- ordered GeZr0.5Ti0.5O3 [I4mm, no. 107]: GGA-PBEsol ρ_calc 4.785 g/cm³, mean nearest-neighbour distance 1.945 Å, a 5.384 Å, average distance from the Ge site to its 8 nearest neighbors 2.542 Å
- LiAuWCl6 [R3, no. 146]: rev-vdW-DF2 ρ_calc 4.933 g/cm³, mean nearest-neighbour distance 2.397 Å, a 6.399 Å, c lattice constant 17.10 Å, average distance from the W site to its 6 nearest neighbors 2.370 Å
- alpha-titanium [P6_3/mmc, no. 194]: GGA-PBEsol ρ_calc 4.754 g/cm³, mean nearest-neighbour distance 2.839 Å, a 2.902 Å, c lattice constant 4.585 Å, average distance from the Ti site to its 12 nearest neighbors 2.871 Å; vs experimental value: density = 4.54 g/cm³ (α (hcp), 293 K), a = 2.95, c = 4.681 Å (α (hcp), XRD)
- tungsten dinitride [Fd-3m, no. 227], +4.5% [001] uniaxial strain: GGA-PBE ρ_calc 4.439 g/cm³, mean nearest-neighbour distance 1.862 Å, smallest first-neighbour distance of tungsten 1.862 Å, largest W–ligand distance in the first coordination shell 1.862 Å, average transverse strain -1.912 %; vs experimental value: unstrained WN2 (hexagonal): density = 7700 kg/m³
- ZrMoN2 [P-6m2, no. 187]: GGA-PBE ρ_calc 7.979 g/cm³, mean nearest-neighbour distance 2.211 Å, a 2.966 Å, c lattice constant 5.878 Å, average distance from the Mo site to its 6 nearest neighbors 2.162 Å
- ordered In0.75Al0.25P [Pm, no. 6]: r²SCAN ρ_calc 4.237 g/cm³, mean nearest-neighbour distance 2.459 Å, a 6.714 Å, unit cell dimension b 4.084 Å, c lattice constant 7.079 Å, angle β between the conventional lattice vectors a and c 90.06 deg
- AlTaS4 [Cmmm, no. 65]: GGA-PBEsol ρ_calc 4.791 g/cm³, mean nearest-neighbour distance 2.367 Å, a 8.011 Å, unit cell dimension b 8.458 Å, c lattice constant 3.439 Å, average distance from the Ta site to its 6 nearest neighbors 2.426 Å
- D019 Ti3Ga [P6_3/mmc, no. 194]: r²SCAN ρ_calc 5.475 g/cm³, mean nearest-neighbour distance 2.785 Å, a 5.687 Å, c lattice constant 4.620 Å, average distance from the Ga site to its 12 nearest neighbors 2.828 Å; vs experimental value: a = 5.76 Å (D0_19 (Ni3Sn type))
- fluorite-type terbium dioxide: GGA-PBE ρ_calc 8.341 g/cm³, mean nearest-neighbour distance 2.311 Å, a 5.337 Å, average distance from the Tb site to its 8 nearest neighbors 2.311 Å; vs experimental value: a = 5.22 Å (fluorite type)
- MgHg2S2Se [P3m1]: GGA-PBEsol ρ_calc 6.136 g/cm³, mean nearest-neighbour distance 2.532 Å, a 4.176 Å, c lattice constant 10.19 Å, average distance from the Hg site to its 4 nearest neighbors 2.579 Å
- Mo4InSe8 [F-43m, no. 216]: GGA-PBEsol ρ_calc 6.968 g/cm³, mean nearest-neighbour distance 2.489 Å, a 10.25 Å, average distance from the In site to its 4 nearest neighbors 2.528 Å
- K4SbNbO6 [P3]: GGA-PBE ρ_calc 3.579 g/cm³, mean nearest-neighbour distance 2.193 Å, a 6.164 Å, c lattice constant 6.585 Å, average distance from the Nb site to its 3 nearest neighbors 1.860 Å
- K2OsH5Br [I4mm, no. 107]: GGA-PBE (remark: not the ground state) ρ_calc 3.558 g/cm³, mean nearest-neighbour distance 2.039 Å, a 6.477 Å, c lattice constant 7.863 Å, mean distance between the H site and its first-shell neighbors 1.666 Å
- Ga3Ge2 [P4/mbm, no. 127]: r²SCAN ρ_calc 6.097 g/cm³, mean nearest-neighbour distance 2.697 Å, a 7.048 Å, c lattice constant 3.887 Å, mean distance between the Ga site and its first-shell neighbors 2.835 Å
- Cr2AlTaSe6 [R3, no. 146]: GGA-PBEsol ρ_calc 6.668 g/cm³, mean nearest-neighbour distance 2.497 Å, a 6.367 Å, c lattice constant 16.72 Å, average distance from the Ta site to its 8 nearest neighbors 2.640 Å
- SbVSe4 [P3m1]: PBE+D3(BJ) ρ_calc 5.948 g/cm³, mean nearest-neighbour distance 2.636 Å, a 3.623 Å, c lattice constant 11.99 Å, average distance from the Sb site to its 6 nearest neighbors 2.732 Å